Computed values

According to r²SCAN+rVV10, a lone P ad-atom on Mo(211) (remark: this method missed its lab check on barriers; the slab's magnetism may be an artefact) has a lowest hopping diffusion barrier of 0.625 eV and an adatom migration barrier for hopping in the second most favourable direction of 1.345 eV.

According to RPBE, a single W adatom on the Al(111) surface whose outermost layer is one-quarter Ag (remark: not checked against measurements; the adatom is metastable, as it's lower once it enters or rearranges the surface; functionals disagree on its spin; the added element's arrangement is assumed) has a lowest hopping diffusion barrier of 0.327 eV and an adatom–substrate atom exchange barrier of 0.333 eV.